Simulation summary

compound, system, method, remark, result
outward diffusion of N at the W(100) surface, "1.2 N atoms/nm², from its most stable site 2.15 to 4.3 Å deep to that up to 2.15 Å deep", rev-vdW-DF2, this method missed its lab check, overall activation energy (no ZPE) 0.78 eV; ΔZPE‡ -0.03 eV; attempt frequency ν_0 (T = 300 °C) 7.3e+12 s⁻¹
"SiO₂(101) (α-cristobalite, 4.9 single silanols/nm²)", "reaction O-Sc(C5H5)2* + H2O → O-Sc(C5H5)(OH)* + CpH (co-reactant's ligand exchange; following O-H* + ScCp3 → O-Sc(C5H5)2* + CpH; the grafted Sc is bonded to one O and one OH of the surface), 1.63 nm² cell", RPBE//r2SCAN+rVV10, "r2SCAN+rVV10 missed its lab check on barriers; the path ends above the lowest product, and the step's own rise may be far lower", overall energy barrier including desorption (largest rise from any state to a subsequent one) 0.97 eV
m-HfO₂(-111) fluorinated to 18.3 F per nm², "ligand transfer F* + SiH4 → H* + SiH3F, which hands H to a top Hf atom (originally bonded to 5 F and 3 O), 1.31 nm² cell", RPBE//r2SCAN+rVV10, "r2SCAN+rVV10 missed its lab check on barriers; the product has a lower form; the starting site has a lower form; the surface is metastable, as it has a lower form", overall barrier including desorption (largest rise from any state to a later one) 1.46 eV
HfF4(100), "ligand transfer F* + Al(CH3)3 → CH3* + AlF(CH3)2, which hands CH3 to a top Hf atom (originally bonded to 6 F; already with 2 CH3 in place of as many F), 1.52 nm² cell", RPBE//r2SCAN+rVV10, r2SCAN+rVV10 missed its lab check on barriers; a higher saddle may lie on the way; a lower path may exist; the barrier may be largely the molecule's release from another site; the ligand ends on another atom; the product has a lower form; the saddle covers only part of the step; the saddle may be that of another motion, overall barrier including desorption (largest rise from any state to a later one) 1.83 eV
bare β-Si3N4(0001), "etch step *Si + *NH2 + HBr(g) → *Si-Br + NH3(g) (HBr turning NH2 into NH3; once the site has reacted with 2 HBr), 1.50 nm² cell", rev-vdW-DF2//r2SCAN+rVV10, "not checked against measurements; a higher saddle may lie on the way; a ligand bridges two atoms, which the equation doesn't show; includes a rearrangement after desorption; the surface is metastable, as it has a lower form", "overall energy barrier (largest increase from any state to a subsequent one, including desorption) 1.79 eV"
"GaF₃(01-12), fivefold site", "ligand transfer F* + AlCl(CH3)2 → CH3* + AlFCl(CH3), which hands CH3 to a top Ga atom (originally bonded to 5 F), 2.01 nm² cell", r2SCAN+rVV10, this method missed its lab check on barriers; a more strongly bound state lies off this path, overall barrier including desorption (largest rise from any state to a later one) 2.43 eV
amorphous Ta₂O₅ with an areal OH density of 4.7 groups/nm², "reaction O-H* + Ta(NtBu)(NEt2)3 → O-Ta(NtBu)(NEt2)2* + HNEt2 (first ligand exchange), 1.27 nm² cell", HSE06-D3(BJ)//r2SCAN+rVV10, r2SCAN+rVV10 missed its lab check on barriers; no saddle was found; one patch of a glass that a learned potential made; the barrier from the intact adsorbed state is unknown, overall energy barrier including desorption (largest rise from any state to a later one) 0.69 eV
outward diffusion of N on Si-terminated TiSi₂ (C49) (021), "axes a < c < b, the most weakly bound atom of an adsorbed layer of 9.8 N atoms/nm² (8 per cell), with the others left on the surface, from its most stable site up to 2.37 Å deep to that on the surface", BEEF-vdW on rescaled rev-vdW-DF2 geometries, "not checked against measurements; the real surface would probably be partly covered by its own adatoms; the layer reconstructs the surface, and other reconstructions may be lower; a whole plane shifted sideways, so it may depend on the slab's size; a lower route may have been missed; the highest saddle may be that of a move along the surface", overall activation energy (no ZPE) 0.72 eV
outward diffusion of H at the Si/Ti-terminated Ti5Si3(0001) surface, "2.1 H atoms/nm², from its most stable site 2.15 to 4.3 Å deep to that up to 2.15 Å deep", rev-vdW-DF2, not checked against measurements, overall activation energy (no ZPE) 0.40 eV; ΔZPE‡ 0.06 eV; attempt frequency ν_0 (T = 300 °C) 6.9e+12 s⁻¹
outward diffusion of H at the Pd(111) surface, "the most weakly bound atom of an adsorbed layer of 15.1 H atoms/nm² (9 per cell), with the others left on the surface, from its most stable site up to 2.15 Å deep to that on the surface", rev-vdW-DF2, not checked against measurements, overall activation energy (no ZPE) 0.11 eV; ΔZPE‡ 0.1 eV; attempt frequency ν_0 (T = 300 °C) 3.9e+12 s⁻¹
S diffusion into the Si-terminated Mo₃Si(110) surface, "1.5 S atoms/nm², from its most stable site up to 2.15 Å deep to that 2.15 to 4.3 Å deep", BEEF-vdW on rescaled rev-vdW-DF2 geometries, "not checked against measurements; a host atom moved far off its site; metastable, as a structure with a displaced host atom lies lower", overall activation energy (no ZPE) 2.55 eV
unpassivated InP(110) surface, "etch step *PH2 + *PH → *P + PH3(g) (PH3 forming from PH2 and a neighbouring PH; once the site has reacted with 3 HBr), 1.47 nm² cell", RPBE//r2SCAN+rVV10, not checked against measurements; a better way to the gas may need less; a higher saddle may lie on the way; other bonds change too; the initial surface may have a lower form; the reference surface relaxed to a lower form; the saddle covers only a later part of the step, overall barrier including desorption (largest rise from any state to a later one) 1.10 eV
"SrO-terminated tetragonal SrTiO₃(001), hydroxylated, bearing 3.3 μ2-OH between Sr pairs and 3.3 lattice OH per nm²", "etch step *Ti + *OH + HF(g) + NH3(g) → *Ti-F + H2O(g) + NH3(g) (HF turning OH into H2O, with NH3 as the proton's relay, with its F going to Ti), 1.21 nm² cell", ωB97M-V//r2SCAN+rVV10, "not checked against measurements; a better way to the gas may need less; a higher saddle may lie on the way; the saddle covers only a later part of the step; the surface is metastable, as it has a lower form", overall barrier including desorption (largest rise from any state to a later one) 2.44 eV
(01-12) InF₃, "ligand transfer F* + BCl3 → Cl* + BFCl2, which hands Cl to a top In atom (originally bonded to 6 F; already with 2 Cl in place of as many F), 1.17 nm² cell", rev-vdW-DF2//r2SCAN+rVV10, r2SCAN+rVV10 missed its lab check on barriers; other bonds change too; the product has a lower form; the saddle may be that of another motion, overall barrier including desorption (largest rise from any state to a later one) 1.29 eV
inward S diffusion step at the TiSi(210) surface terminated by Si and Ti, "axes b < c < a, 1.0 S atoms/nm², from its most stable site on the surface to that up to 2.15 Å deep", BEEF-vdW on rescaled rev-vdW-DF2 geometries, not checked against measurements; the saddle leads to a state with a displaced host atom, overall activation energy (no ZPE) 4.08 eV
H:Si(001)-2×1, "reaction GeH3(g) + H* → GeH4(g) (abstraction by a radical) at a surface Ge atom next to Ge, 2.36 nm² cell", HSE06-D3(BJ)//r2SCAN+rVV10 with a ωB97M-V cluster correction, r2SCAN+rVV10 missed its lab check on barriers; no saddle was found, overall energy barrier including desorption (largest rise from any state to a subsequent one) 0.28 eV
inward Cl diffusion step at the NiAl(110) surface terminated by Al and Ni, "1.4 Cl atoms/nm², from its most stable site on the surface to that 2.15 to 4.3 Å deep", rev-vdW-DF2, not checked against measurements; the saddle leads to a state with a displaced host atom, overall activation energy (no ZPE) 6.66 eV; ΔZPE‡ 0.01 eV
outward diffusion of O at the TiN(100) surface, "1.4 O atoms/nm², from its most stable site 2.15 to 4.3 Å deep to that up to 2.15 Å deep", RPBE on rescaled rev-vdW-DF2 geometries, not checked against measurements, overall activation energy (no ZPE) 1.87 eV
B diffusion into the Ru(10-11) surface, "1.5 B atoms/nm², from its most stable site on the surface to that up to 2.15 Å deep", r2SCAN+rVV10 on rescaled rev-vdW-DF2 geometries, not checked against measurements, overall activation energy (no ZPE) 1.92 eV
OH-terminated 4H-SiC(0001) (one OH per surface Si), "reaction O-H* + Ti(NMe2)4 → O-Ti(NMe2)3* + HNMe2 (first ligand exchange), 0.98 nm² cell", HSE06-D3(BJ)//r2SCAN+rVV10, r2SCAN+rVV10 missed its lab check on barriers; includes a rearrangement after desorption; on the hexagonally stacked one of this polytype's two terraces, overall energy barrier including desorption (largest rise from any state to a later one) 0.23 eV
C diffusion into the Mo(111) surface, "1.9 C atoms/nm², from its most stable site on the surface to that up to 2.15 Å deep", r2SCAN+rVV10 on rescaled rev-vdW-DF2 geometries, the same calculation in rev-vdW-DF2 missed its lab check, overall activation energy (no ZPE) 2.49 eV
"hydroxylated monoclinic ZrO2(001), with 7.5 bridging OH per nm²", "reaction O-H* + O-HfCl3* → (O)2HfCl2* + HCl (later ligand exchange; following O-H* + HfCl4 → O-HfCl3* + HCl; the grafted Hf is bonded to two O and one OH of the surface), 1.07 nm² cell", RPBE//r2SCAN+rVV10, "r2SCAN+rVV10 missed its lab check on barriers; a lower path may exist; the path ends above the lowest product, and the step's own rise may be far lower; the saddle may be that of another motion", overall energy barrier including desorption (largest rise from any state to a later one) 1.61 eV
F migration toward the Co/Si-terminated (110) face of CoSi₂ from just beneath it, "the most weakly bound atom of an adsorbed layer of 9.9 F atoms/nm² (8 per cell), with the others left on the surface, from its most stable site 2.15 to 4.3 Å deep to that up to 2.15 Å deep", rev-vdW-DF2, "not checked against measurements; the shallow and deep sites lie at nearly one depth; the layer reconstructs the surface, and other reconstructions may be lower; a host atom moved far off its site", overall activation energy (no ZPE) 0.73 eV; ΔZPE‡ -0.01 eV; attempt frequency ν_0 (T = 300 °C) 4.6e+12 s⁻¹
inward diffusion of B at the Cu(110) surface, "1.8 B atoms/nm², from its most stable site on the surface to that up to 2.15 Å deep", BEEF-vdW on rescaled rev-vdW-DF2 geometries, not checked against measurements; the saddle leads to a state with a displaced host atom, overall activation energy (no ZPE) 0.24 eV